Calculated properties

Task: estimate the DFT-r2SCAN result for La$_2$Te$_4$SO$_{14}$ [P-1].
Answer: hole effective mass at 4° from the a axis 1.5 mₑ, m$_h$* (13° from b*) 19 mₑ and valence-band hole effective mass at an angle of 14° to the reciprocal axis c* 31 mₑ

Q: What does r2SCAN+rVV10 give for C14H13CoNO7 [#2]?
A: The hole effective mass at 3° from the a axis is 35 mₑ.